{"formula": "non-crystalline InGaZnO4 formed by cooling at 3 kelvin per picosecond", "case": "O atom (bonded to 2 In, 1 Ga and 1 Zn at 1.91 to 2.29 Å), quenched structure 5, no defects", "xc": "HSE06 on r2SCAN geometries", "remark": "such values missed their lab check; a learned potential made the glass", "quadrupole coupling C_Q of ¹⁷O [MHz]": -3.76}